Within r2SCAN+SOC, Pb₃SnTi₂O₉ [No. 8] (+0.5% axial strain in the [010] direction) is found to have a calculated band-gap energy of 2.63 eV.
Within DFT-HSE06, BAlN₂ [No. 156] is found to have a calculated band-gap energy of 5.00 eV.